trigonal B<sub>3</sub>NPAs in P3m1 | GGA-PBEsol | volume 10.4 Å³/atom
orthorhombic Ti<sub>3</sub>CN<sub>2</sub> in Fmmm | r²SCAN | volume 9.7 Å³/atom
MgZnO2 in R3m, -2.4% biaxial strain in the (0001) plane | rigid-ion Morse (force field) | volume 11.5 Å³/atom
monoclinic Nb<sub>3</sub>Pt<sub>3</sub>SnGeSi<sub>2</sub> in Pm, with the lattice vectors of Nb<sub>3</sub>Co<sub>3</sub>SnGeSi<sub>2</sub> | rev-vdW-DF2 | calculated band gap 0.00 eV
trigonal Nb<sub>2</sub>TiC<sub>3</sub> in P-3m1 | PET-MAD-S 1.6 (machine-learned potential) | formation energy -0.83 eV/atom
tetragonal Cu<sub>6</sub>InSn in P4/mmm | BLYP | formation energy 0.12 eV/atom
hexagonal TiGe in P6<sub>3</sub>/mmc, initially P63/mmc | PET-OMAD-S (machine-learned potential) | formation energy -0.12 eV/atom
tetragonal Mn<sub>3</sub>Fe<sub>3</sub>Ga<sub>2</sub>C<sub>2</sub> in P-4m2 | GGA-PBE | volume 10.9 Å³/atom
trigonal Pd<sub>3</sub>P<sub>2</sub>S<sub>8</sub> in P-3m1, -0.5% (0001) biaxial strain | rev-vdW-DF2 | mean electron effective mass 1.03 m_e
rhombohedral HfWCN in R3m | GGA-PBEsol | formation energy -0.82 eV/atom
rhombohedral SnSTe in R3m | SCAN | density of states within about 0.2 eV of the Fermi level 0.577 states/eV per atom | mean Fermi velocity 6.707 10⁵ m/s
La2FeTiS6 in Fm-3m | DFT-LDA (remark: doubtful) | density of states within about 0.2 eV of the Fermi level 0.235 states/eV per atom
monoclinic SnSi<sub>4</sub>C<sub>2</sub>Ge<sub>3</sub> in Cm, -1% (001) biaxial strain | MACE-MPA-0 (machine-learned potential) | volume 17.6 Å³/atom
orthorhombic AuAg<sub>9</sub>In<sub>2</sub> in Cmmm, uniaxially strained by +1.6% along [100] | PET-MAD-S 1.6 (machine-learned potential) | volume 18.1 Å³/atom
monoclinic WMo<sub>2</sub>HfTe<sub>8</sub> in Pm | rSCAN (remark: doubtful: it includes the strain energy of another functional's geometry) | formation energy -0.29 eV/atom
hexagonal Al<sub>2</sub>BN<sub>3</sub> in P6<sub>3</sub>mc, external pressure of 4 GPa | DFT-LDA | calculated smallest direct gap 4.869 eV